Relaxed structures from a DFT study of interstitial N near the interface of amorphous Al2O3 on amorphous InGaZnO4

They can include metastable forms and reference structures, such as a clean host or a free molecule. Learned potentials proposed many of the starting structures, and made any amorphous part.

A periodic cell (Al52Ga20In20NO158Zn20, net moment 1 μB), relaxed in r2SCAN:
271
Lattice="11 0 0 0 11 0 0 0 25.6374" pbc="T T T"
O 7.571 9.485 0.209
O 0.276 9.918 0.228
Ga 8.3 3.757 0.307
In 2.566 3.948 0.496
Zn 6.958 0.258 0.689
Zn 3.549 0.544 0.683
O 5.707 7.191 0.669
In 9.409 9.094 1.034
Ga 5.686 5.3 1.069
O 8.966 5.332 1.093
In 3.572 7.514 1.078
O 1.385 7.725 1.136
O 5.832 3.227 1.167
In 10.946 6.145 1.174
O 3.832 5.388 1.311
O 3.077 2.201 1.648
O 9.084 2.662 1.595
Zn 10.988 2.891 1.636
O 3.337 9.82 1.598
O 0.401 0.967 1.731
Zn 1.459 9.655 1.834
O 0.929 4.469 2.175
O 5.818 0.29 2.351
O 8.776 10.617 2.429
O 9.636 7.555 2.515
Ga 5.78 2.123 2.567
O 6.378 5.547 2.855
Zn 8.432 5.83 2.945
Ga 10.35 0.305 3.074
O 4.275 7.696 3.084
Ga 2.827 2.02 3.443
Zn 8.85 2.882 3.493
O 0.387 9.737 3.484
In 4.241 9.878 3.501
O 1.026 6.705 3.698
O 7.15 2.11 3.809
O 4.58 2.683 3.89
Zn 4.966 4.697 3.957
Ga 1.312 4.864 3.975
Ga 10.724 7.989 3.951
In 7.352 10.925 4.098
O 2.881 0.362 4.182
O 9.369 4.555 4.23
Zn 2.85 7.106 4.257
In 6.01 7.322 4.276
O 1.604 3 4.35
O 10.09 1.47 4.471
O 6.003 9.389 4.455
O 3.186 5.179 4.559
O 7.921 6.891 4.934
O 2.917 8.826 5.105
Zn 1.561 10.184 5.056
O 8.753 10.062 5.423
Ga 5.719 2.441 5.49
O 6.16 4.252 5.517
Zn 0.132 2.941 5.662
O 10.646 8.147 5.748
O 6.591 0.908 5.918
O 0.851 4.912 5.91
In 8.28 4.994 5.923
O 5.024 6.818 6.097
In 2.796 4.074 6.399
In 9.744 0.534 6.454
In 8.649 8.232 6.527
O 4.156 2.365 6.588
Zn 0.287 6.559 6.72
O 0.782 10.744 6.745
In 3.845 8.3 6.906
O 9.749 2.611 7.027
Zn 2.754 0.934 7.074
O 1.518 2.524 7.166
Zn 5.657 5.385 7.338
O 9.396 6.312 7.31
O 4.103 10.41 7.27
O 1.702 7.705 7.614
In 6.339 10.831 7.629
O 7.011 8.808 7.686
O 7.46 4.431 7.756
Ga 0.78 9.313 7.944
O 8.435 0.414 8.126
O 3.992 4.525 8.07
In 8.099 2.56 8.487
O 6.095 1.915 8.632
Ga 4.411 2.699 8.551
O 10.109 9.067 8.718
In 0.257 3.035 8.776
Zn 8.573 5.555 8.965
O 4.175 8.32 8.983
O 3.318 1.169 9.097
O 5.937 6.081 9.217
Ga 3.875 10.213 9.203
O 1.952 9.771 9.371
In 6.315 8.137 9.54
O 10.962 1.154 9.622
O 9.456 3.841 9.609
Zn 2.232 7.617 9.578
O 5.705 10.43 9.687
O 1.647 3.911 10.031
In 9.387 10.894 9.96
Zn 1.675 0.531 10.129
Ga 4.622 5.266 10.209
O 8.346 7.079 10.153
Ga 9.988 7.931 10.297
O 4.525 3.388 10.369
O 0.482 6.921 10.403
Zn 6.138 1.244 10.516
O 8.117 1.502 10.579
O 3.177 6.411 10.726
Ga 2.88 3.038 11.172
O 9.876 9.444 11.405
In 9.152 2.956 11.624
In 1.217 5.354 11.614
O 5.972 8.378 11.61
O 2.239 1.417 11.714
Zn 7.294 6.223 11.759
O 3.518 9.397 11.786
O 5.349 5.805 11.923
Ga 4.332 7.48 11.887
O 5.421 1.02 12.249
O 10.918 3.596 12.342
O 7.959 4.475 12.317
Zn 5.335 10.103 12.338
O 2.796 4.222 12.546
O 10.246 0.779 12.846
Ga 1 1.416 13.032
Ga 10.602 9.85 13.116
N 8.03 7.339 13.196
Ga 2.52 9.113 13.304
Zn 4.351 4.869 13.422
O 0.756 8.361 13.407
O 3.478 7.403 13.497
O 0.664 5.66 13.649
Ga 5.995 1.909 13.699
O 9.047 6.725 13.778
O 1.436 10.732 13.841
O 7.886 2.211 13.865
O 5.797 3.692 13.935
Al 7.611 4.063 14
Al 0.078 4.079 14.104
O 6.327 10.091 14.176
O 0.969 2.573 14.373
Ga 7.088 8.443 14.397
Al 0.683 7.074 14.641
O 9.498 9.849 14.596
In 9.277 0.978 14.875
O 9.43 4.221 14.879
O 7.287 5.43 15.14
O 3.168 9.292 15.106
O 4.118 5.657 15.334
Al 3.72 7.524 15.333
O 5.324 1.407 15.399
O 5.679 7.577 15.431
Al 8.964 6.035 15.554
Al 1.926 10.431 15.623
O 2.037 6.818 15.7
O 10.356 7.197 15.821
Al 6.164 10.895 15.758
O 3.056 3.393 15.864
Al 5.751 5.721 15.984
Al 1.397 2.548 16.111
O 0.672 4.297 16.113
Al 2.467 5.075 16.073
O 8.06 8.31 16.117
Al 9.818 8.882 16.097
O 7.812 0.298 16.288
O 2.187 0.991 16.292
O 0.46 9.671 16.347
O 10.465 1.934 16.387
Al 4.59 2.747 16.418
Al 9.777 3.595 16.718
O 5.684 4.087 16.862
O 5.543 9.729 16.899
Al 6.528 8.156 17.043
O 8.052 2.849 17.233
O 8.928 5.18 17.196
O 3.919 7.667 17.335
O 6.568 6.354 17.528
Al 7.269 4.405 17.615
O 2.709 10.171 17.709
Al 7.885 1.201 17.808
O 4.265 1.888 17.921
O 2.514 5.226 17.854
Al 4.16 9.304 17.877
Al 2.613 1.037 18.142
O 1.507 2.567 18.07
Al 0.96 9.591 18.061
Al 2.702 6.884 18.358
O 10.306 3.509 18.518
O 10.129 9.095 18.499
Al 1.155 4.318 18.632
O 1.343 7.966 18.574
O 6.483 0.565 18.674
Al 10.881 1.807 18.737
O 0.842 0.202 18.842
O 9.32 0.843 18.773
O 6.843 8.51 18.771
O 0.12 5.745 18.913
Al 9.452 5.051 19.232
Al 7.225 6.77 19.217
Al 10.68 7.437 19.274
O 7.492 4.727 19.365
O 8.954 6.829 19.412
Al 5.094 1.517 19.478
O 4.568 9.337 19.646
Al 9.466 10.305 19.647
Al 6.39 9.981 19.806
O 3.307 0.884 19.905
O 3.451 6.746 19.961
O 1.889 4.234 20.338
O 5.953 6.387 20.402
O 0.449 1.908 20.49
O 5.968 2.8 20.465
O 7.992 10.229 20.541
Al 0.989 0.182 20.729
Al 6.157 4.614 20.796
Al 4.848 7.763 20.763
O 5.546 0.352 20.89
O 2.08 9.745 20.857
O 9.788 4.684 20.957
O 0.114 7.481 21.003
Al 3.763 10.471 20.962
Al 2.951 5.471 21.064
O 10.455 10.346 21.069
Al 1.313 3.008 21.489
O 6.209 8.787 21.474
O 4.375 4.572 21.648
Al 6.588 1.655 21.823
Al 0.058 5.784 21.814
Al 1.668 8.164 21.776
O 3.62 8.239 22.024
O 8.258 2.334 22.249
O 1.828 6.277 22.162
Al 7.592 9.626 22.152
O 7.189 4.846 22.312
Al 8.868 4.185 22.392
O 1.003 0.447 22.543
O 2.698 2.444 22.505
O 0.465 3.987 22.651
O 3.867 10.924 22.776
Al 4.141 3.368 22.925
Al 10.609 10.23 22.867
O 6.981 0.106 23.024
O 9.062 9.079 22.996
O 5.608 2.398 23.136
O 9.787 5.939 23.093
Al 2.469 0.847 23.316
O 0.766 8.847 23.276
O 5.026 6.433 23.629
Al 4.146 7.902 23.649
Al 6.582 5.757 23.713
Al 9.28 7.46 23.764
Al 5.347 10.824 23.76
Al 8.697 1.718 23.87
O 9.996 0.532 24.183
O 9.315 3.54 24.199
O 7.581 7.165 24.195
Al 0.099 3.947 24.335
O 5.356 9.119 24.263
O 4.054 3.476 24.691
O 2.826 8.047 24.773
O 2.147 0.54 24.976
Al 5.709 2.642 25.024
Al 1.042 8.392 25.014
O 6.698 4.609 25.101
O 5.196 0.811 25.241
O 7.501 1.955 25.183
O 0.991 5.162 25.221
O 10.266 7.663 25.229
Al 6.558 8.218 25.206
O 0.586 2.584 25.342
Al 0.437 0.75 25.497

A periodic cell (Al52Ga20In20NO158Zn20, net moment 1 μB), relaxed in r2SCAN:
271
Lattice="11 0 0 0 11 0 0 0 25.6374" pbc="T T T"
O 7.576 9.478 0.21
O 0.284 9.908 0.22
Ga 8.306 3.749 0.303
In 2.569 3.948 0.492
Zn 6.98 0.254 0.716
Zn 3.561 0.541 0.696
O 5.704 7.179 0.661
In 9.414 9.095 1.032
Ga 5.689 5.292 1.071
O 8.964 5.329 1.083
In 3.576 7.511 1.092
O 1.389 7.719 1.144
O 5.827 3.225 1.17
In 10.944 6.142 1.183
O 3.835 5.38 1.321
O 3.071 2.204 1.643
O 9.095 2.659 1.589
Zn 10.997 2.886 1.631
O 3.336 9.813 1.601
O 0.401 0.96 1.722
Zn 1.458 9.658 1.834
O 0.925 4.469 2.172
O 5.804 0.29 2.356
O 8.752 10.633 2.403
O 9.618 7.556 2.514
Ga 5.77 2.124 2.571
O 6.38 5.556 2.853
Zn 8.418 5.843 2.929
Ga 10.328 0.313 3.051
O 4.278 7.698 3.092
Ga 2.81 2.029 3.436
Zn 8.835 2.905 3.479
O 0.36 9.742 3.467
In 4.229 9.886 3.507
O 1.015 6.72 3.683
O 7.149 2.115 3.797
O 4.563 2.693 3.88
Zn 4.948 4.714 3.932
Ga 10.705 7.994 3.949
Ga 1.31 4.883 3.962
In 7.333 10.937 4.097
O 2.857 0.369 4.163
O 9.351 4.576 4.221
O 1.6 3.02 4.348
Zn 2.839 7.121 4.258
In 6.003 7.339 4.297
O 10.088 1.492 4.439
O 3.174 5.195 4.547
O 5.985 9.406 4.472
O 7.912 6.929 4.949
Zn 1.537 10.195 5.034
O 2.897 8.844 5.093
O 8.753 10.083 5.401
Ga 5.668 2.461 5.489
O 6.126 4.265 5.501
Zn 0.095 2.989 5.624
O 10.645 8.165 5.743
O 6.529 0.921 5.894
O 0.833 4.938 5.893
In 8.254 5.027 5.907
O 4.984 6.84 6.099
In 9.742 0.574 6.408
In 2.77 4.084 6.378
O 4.107 2.37 6.584
In 8.662 8.276 6.564
Zn 0.268 6.574 6.72
O 0.771 10.769 6.726
In 3.805 8.322 6.908
O 9.695 2.66 6.967
Zn 2.688 0.948 7.079
O 1.47 2.551 7.138
Zn 5.603 5.403 7.327
O 9.378 6.323 7.303
O 4.053 10.432 7.273
O 1.689 7.724 7.599
In 6.271 10.844 7.601
O 7.401 4.481 7.731
O 6.974 8.834 7.671
Ga 0.738 9.319 7.914
O 8.37 0.466 8.032
O 3.947 4.533 8.061
In 8.038 2.6 8.404
O 6.045 1.943 8.619
Ga 4.354 2.715 8.552
O 10.033 9.049 8.599
In 0.222 3.095 8.729
Zn 8.496 5.613 8.944
O 4.134 8.356 8.99
O 3.26 1.19 9.104
O 5.878 6.097 9.207
Ga 3.831 10.249 9.213
O 1.896 9.796 9.362
O 10.919 1.202 9.515
O 9.405 3.894 9.523
In 6.275 8.15 9.518
Zn 2.207 7.675 9.576
O 5.674 10.454 9.675
In 9.341 10.944 9.806
O 1.627 3.949 9.99
Zn 1.582 0.545 10.133
Ga 4.592 5.277 10.221
O 8.275 7.11 10.151
Ga 9.917 7.95 10.303
O 4.469 3.399 10.378
O 0.448 6.979 10.36
Zn 6.105 1.259 10.498
O 8.09 1.541 10.521
O 3.148 6.444 10.726
Ga 2.807 3.045 11.167
O 9.928 9.585 11.207
In 9.086 3.051 11.487
In 1.232 5.418 11.53
O 5.991 8.347 11.596
O 2.148 1.439 11.705
O 3.576 9.411 11.809
O 5.316 5.811 11.939
Zn 7.239 6.322 11.867
Ga 4.312 7.506 11.898
O 10.871 3.592 12.198
O 5.482 1.002 12.263
O 8.016 4.569 12.333
Zn 5.414 10.078 12.366
O 2.751 4.247 12.537
O 9.398 7.749 12.787
O 10.386 0.559 13.036
Ga 10.324 9.582 13.051
Ga 1.101 1.287 13.185
N 8.162 7.472 13.171
Zn 4.326 4.855 13.419
Ga 2.61 9.222 13.373
O 3.464 7.416 13.511
O 0.834 8.507 13.461
O 0.579 5.68 13.558
Ga 6.029 1.906 13.712
O 7.928 2.231 13.869
O 5.825 3.706 13.906
Al 0.019 4.059 13.882
Al 7.625 4.064 13.966
O 1.886 10.863 14.005
O 6.387 10.091 14.205
O 0.946 2.653 14.375
Al 0.726 7.092 14.543
Ga 7.335 8.538 14.507
O 9.364 9.77 14.647
In 9.298 0.932 14.882
O 9.519 4.251 14.883
O 7.39 5.489 15.062
O 3.265 9.226 15.215
O 4.167 5.658 15.349
Al 3.763 7.493 15.337
O 5.327 1.406 15.399
O 5.779 7.569 15.425
O 10.232 7.173 15.545
Al 9.026 5.879 15.664
O 2.019 6.76 15.665
Al 2.065 10.412 15.746
Al 6.166 10.893 15.778
O 3.056 3.394 15.869
Al 5.831 5.729 15.947
Al 1.379 2.545 16.142
Al 2.507 5.072 16.126
Al 9.836 8.858 16.138
O 7.811 0.311 16.297
O 8.096 8.35 16.289
O 0.489 9.626 16.346
O 2.197 1.014 16.375
O 10.485 1.897 16.377
Al 4.595 2.74 16.425
O 0.695 4.26 16.449
Al 9.829 3.526 16.797
O 5.746 4.066 16.79
O 5.559 9.726 16.928
Al 6.516 8.132 17.076
O 8.943 5.111 17.249
O 8.073 2.815 17.271
O 3.964 7.638 17.36
O 6.609 6.305 17.532
Al 7.266 4.349 17.669
O 2.714 10.151 17.699
Al 7.905 1.166 17.836
O 4.291 1.906 17.946
O 2.603 5.228 17.895
Al 4.173 9.287 17.889
Al 0.965 9.562 18.081
Al 2.628 1.048 18.19
O 1.512 2.524 18.162
Al 2.753 6.877 18.405
Al 1.145 4.316 18.516
O 10.147 9.046 18.5
O 10.277 3.443 18.599
O 1.367 7.935 18.581
O 6.499 0.536 18.696
O 9.343 0.795 18.791
Al 10.904 1.775 18.832
O 6.814 8.462 18.81
O 0.849 0.154 18.893
O 0.101 5.721 18.869
Al 7.232 6.737 19.239
Al 9.464 5.009 19.282
Al 10.695 7.395 19.295
O 7.496 4.691 19.402
O 8.96 6.795 19.443
Al 5.113 1.488 19.498
O 4.569 9.318 19.662
Al 9.483 10.258 19.663
Al 6.395 9.951 19.829
O 3.343 0.847 19.915
O 3.466 6.746 20.01
O 1.859 4.25 20.323
O 5.958 6.356 20.421
O 5.978 2.774 20.48
O 8.006 10.183 20.549
O 0.453 1.856 20.565
Al 0.99 0.131 20.776
Al 6.153 4.587 20.823
Al 4.866 7.742 20.793
O 5.568 0.324 20.913
O 2.09 9.712 20.871
O 9.807 4.663 20.996
O 0.146 7.43 21.012
Al 3.775 10.432 20.989
Al 2.95 5.444 21.071
O 10.458 10.291 21.095
Al 1.329 3.016 21.479
O 6.22 8.764 21.498
O 4.373 4.537 21.648
Al 6.597 1.632 21.837
Al 1.69 8.133 21.798
Al 0.091 5.75 21.855
O 3.64 8.256 22.043
O 1.863 6.262 22.198
Al 7.603 9.605 22.171
O 8.262 2.316 22.256
O 7.192 4.826 22.329
Al 8.865 4.162 22.412
O 2.7 2.414 22.495
O 1.014 0.376 22.585
O 0.51 3.987 22.668
O 3.881 10.915 22.793
Al 4.14 3.338 22.927
Al 10.611 10.188 22.898
O 7.002 0.091 23.043
O 9.067 9.053 23.019
O 5.612 2.376 23.144
O 9.809 5.916 23.124
Al 2.477 0.829 23.329
O 0.763 8.796 23.288
O 5.029 6.421 23.612
Al 6.583 5.746 23.722
Al 4.157 7.895 23.664
Al 9.289 7.435 23.785
Al 5.361 10.816 23.778
Al 8.696 1.692 23.877
O 9.994 0.512 24.195
O 9.323 3.522 24.196
O 7.586 7.148 24.206
Al 0.103 3.947 24.341
O 5.367 9.11 24.274
O 4.055 3.463 24.689
O 2.837 8.037 24.786
O 2.16 0.54 24.992
Al 5.713 2.632 25.032
Al 1.051 8.37 25.026
O 6.698 4.596 25.103
O 7.506 1.95 25.191
O 0.993 5.162 25.228
O 10.268 7.652 25.249
Al 6.567 8.21 25.214
O 5.208 0.803 25.256
O 0.591 2.579 25.338
Al 0.445 0.744 25.493

A periodic cell (Al52Ga20In20NO158Zn20, net moment 1 μB), relaxed in r2SCAN:
271
Lattice="11 0 0 0 11 0 0 0 25.6374" pbc="T T T"
O 7.593 9.48 0.242
Ga 8.303 3.744 0.328
O 0.297 9.922 0.256
In 2.584 3.952 0.492
Zn 6.946 0.247 0.689
Zn 3.576 0.538 0.69
O 5.723 7.182 0.664
Ga 5.707 5.297 1.085
O 8.981 5.324 1.091
In 3.596 7.512 1.089
O 1.41 7.719 1.14
In 9.431 9.1 1.08
O 5.874 3.228 1.182
In 10.961 6.147 1.17
O 3.853 5.384 1.32
O 3.104 2.209 1.63
O 9.087 2.656 1.622
O 3.369 9.802 1.588
Zn 10.99 2.894 1.655
O 0.418 0.974 1.762
Zn 1.494 9.647 1.846
O 0.935 4.475 2.175
O 5.821 0.288 2.339
O 9.663 7.533 2.54
O 8.817 10.588 2.511
Ga 5.816 2.112 2.578
O 6.412 5.554 2.869
Zn 8.461 5.804 2.951
Ga 10.39 0.308 3.123
O 4.333 7.7 3.093
Ga 2.863 2.031 3.424
Zn 8.864 2.859 3.529
O 0.42 9.723 3.488
In 4.319 9.887 3.474
O 1.088 6.719 3.7
O 7.169 2.073 3.834
O 4.611 2.689 3.886
Zn 5.001 4.702 3.977
Ga 1.349 4.873 3.96
Ga 10.764 7.972 3.967
O 2.938 0.362 4.13
In 7.432 10.932 4.196
O 1.64 3.001 4.338
O 9.349 4.546 4.255
Zn 2.906 7.123 4.282
In 6.069 7.336 4.294
O 10.098 1.455 4.526
O 6.068 9.403 4.458
O 3.213 5.187 4.558
O 7.955 6.915 5.012
Zn 1.633 10.197 4.998
O 2.996 8.85 5.115
Ga 5.718 2.421 5.508
O 6.176 4.228 5.532
Zn 0.1 2.919 5.619
O 8.796 10.097 5.577
O 10.691 8.124 5.761
O 0.831 4.885 5.869
O 6.623 0.922 5.984
In 8.273 4.999 5.957
O 5.066 6.82 6.106
In 2.773 4.039 6.354
O 4.119 2.325 6.559
In 8.704 8.251 6.634
In 9.794 0.528 6.657
Zn 0.293 6.513 6.713
O 0.872 10.752 6.694
In 3.917 8.308 6.921
O 9.692 2.634 7.031
Zn 2.721 0.915 7.055
O 1.473 2.511 7.127
O 4.166 10.41 7.305
Zn 5.63 5.39 7.362
O 9.415 6.278 7.363
O 1.791 7.641 7.547
In 6.371 10.851 7.713
O 7.405 4.463 7.796
O 6.98 8.821 7.75
Ga 0.819 9.237 7.778
O 3.969 4.513 8.012
O 8.416 0.418 8.304
O 10.11 8.961 8.419
In 8.043 2.586 8.497
Ga 4.349 2.716 8.519
O 6.021 1.904 8.614
In 0.232 3.062 8.736
Zn 8.524 5.551 9.006
O 4.172 8.338 9.046
O 3.273 1.173 9.092
Ga 3.841 10.236 9.195
O 5.877 6.117 9.263
O 1.918 9.741 9.271
O 10.894 1.094 9.38
Zn 2.215 7.621 9.529
O 9.466 3.877 9.59
In 6.268 8.163 9.597
O 1.706 3.875 9.931
O 5.635 10.427 9.875
Zn 1.57 0.492 10.014
Ga 9.956 7.968 9.99
O 8.275 7.155 10.124
In 9.312 0.186 10.308
Ga 4.637 5.269 10.304
O 0.427 6.947 10.29
O 4.492 3.397 10.367
Zn 5.999 1.427 10.549
O 7.941 1.742 10.584
O 3.119 6.389 10.715
Ga 2.825 2.943 11.162
O 9.747 9.386 11.22
In 1.213 5.343 11.463
O 2.048 1.353 11.631
In 9.145 3.102 11.638
Zn 7.397 6.449 11.831
O 3.343 9.325 11.774
Ga 4.159 7.511 11.925
O 5.876 8.462 11.936
O 5.312 5.947 11.986
O 7.786 4.622 12.052
O 5.003 1.215 12.165
O 0.021 3.646 12.16
Zn 5.023 10.306 12.186
O 9.993 1.024 12.498
O 2.744 4.154 12.521
Ga 0.818 1.201 12.973
Ga 9.78 8.884 13.007
O 8.256 7.769 13.144
Ga 2.271 9.125 13.29
O 7.554 2.219 13.431
Zn 4.174 4.988 13.411
O 0.523 8.277 13.36
O 0.678 5.64 13.507
O 3.239 7.34 13.492
Ga 5.709 2.052 13.597
Al 7.466 4.154 13.726
Ga 6.653 8.459 13.752
O 5.679 3.863 13.927
O 1.471 10.732 13.876
Al 0.24 4.011 13.964
O 6.276 10.235 14.01
N 9.347 3.975 14.2
O 0.795 2.371 14.343
In 8.953 0.992 14.459
O 9.463 9.94 14.481
Al 0.645 6.966 14.573
O 7.406 5.572 14.909
O 3.083 9.24 15.072
O 9.077 3.094 15.22
O 5.718 7.621 15.195
O 5.241 1.457 15.314
Al 3.612 7.515 15.32
O 4.093 5.706 15.355
O 10.16 7.207 15.482
Al 1.911 10.446 15.63
Al 6.11 10.944 15.629
O 1.935 6.779 15.717
O 3.024 3.395 15.802
Al 5.808 5.673 15.788
O 0.63 4.257 15.918
Al 9.823 8.956 15.938
Al 8.603 6.444 15.979
Al 1.337 2.484 16.1
Al 2.401 5.045 16.074
O 7.761 0.372 16.155
O 2.252 0.996 16.305
O 8.19 8.244 16.301
Al 4.557 2.762 16.388
O 0.432 9.643 16.357
O 5.765 4.074 16.718
O 10.666 1.844 16.759
O 5.516 9.744 16.762
Al 9.775 3.409 16.878
Al 6.518 8.218 16.899
O 8.911 5.058 17.086
O 6.686 6.377 17.299
O 3.953 7.656 17.283
O 8.065 2.748 17.505
Al 7.272 4.286 17.626
O 2.726 10.148 17.678
Al 7.91 1.061 17.805
O 2.487 5.211 17.842
Al 4.189 9.303 17.848
O 4.337 1.916 17.905
Al 2.653 1.054 18.148
O 1.621 2.615 18.12
Al 0.973 9.575 18.08
Al 2.738 6.865 18.342
O 6.483 0.447 18.646
Al 10.923 1.751 18.638
O 10.349 3.525 18.615
O 1.391 7.944 18.566
O 10.223 9.079 18.627
Al 1.184 4.292 18.722
O 6.743 8.476 18.683
O 9.333 0.748 18.791
O 0.911 0.19 18.86
O 0.134 5.743 18.923
Al 7.213 6.766 19.123
O 7.474 4.775 19.322
Al 9.475 5.049 19.275
O 8.956 6.823 19.302
Al 10.719 7.434 19.296
Al 5.148 1.489 19.461
O 4.559 9.326 19.636
Al 9.494 10.265 19.704
Al 6.391 9.93 19.802
O 3.385 0.875 19.875
O 3.461 6.721 19.955
O 5.952 6.385 20.333
O 6.013 2.794 20.445
O 1.896 4.249 20.402
O 0.473 1.905 20.47
O 7.999 10.117 20.531
Al 0.979 0.191 20.747
Al 4.845 7.75 20.747
Al 6.164 4.623 20.791
O 5.594 0.341 20.891
O 2.084 9.762 20.883
O 9.769 4.73 20.996
O 0.121 7.467 21.031
Al 3.776 10.471 20.954
Al 2.966 5.482 21.103
O 10.451 10.37 21.132
Al 1.313 2.983 21.511
O 6.2 8.758 21.472
O 4.401 4.569 21.648
Al 6.613 1.651 21.821
Al 1.674 8.176 21.801
Al 0.075 5.781 21.861
O 3.624 8.228 22.019
O 1.843 6.285 22.201
Al 7.593 9.592 22.163
O 8.276 2.335 22.264
O 7.197 4.857 22.308
Al 8.872 4.182 22.424
O 2.717 2.445 22.516
O 1.012 0.472 22.567
O 0.455 3.971 22.662
O 3.885 10.924 22.77
Al 4.164 3.363 22.926
Al 10.617 10.243 22.911
O 7.006 0.093 23.022
O 9.067 9.071 23.023
O 5.63 2.393 23.131
O 9.815 5.934 23.147
Al 2.49 0.846 23.328
O 0.777 8.859 23.301
O 5.034 6.432 23.613
Al 4.164 7.907 23.646
Al 6.589 5.758 23.72
Al 9.294 7.461 23.797
Al 5.367 10.827 23.752
Al 8.711 1.711 23.886
O 10.008 0.529 24.215
O 9.319 3.533 24.22
O 7.591 7.161 24.208
O 5.385 9.12 24.259
Al 0.102 3.945 24.352
O 4.08 3.481 24.691
O 2.85 8.055 24.778
O 2.165 0.54 24.99
Al 5.73 2.647 25.029
Al 1.065 8.399 25.033
O 6.707 4.6 25.099
O 5.21 0.813 25.232
O 7.513 1.946 25.194
O 1.011 5.16 25.22
Al 6.579 8.223 25.219
O 10.28 7.676 25.259
O 0.594 2.585 25.362
Al 0.459 0.753 25.526
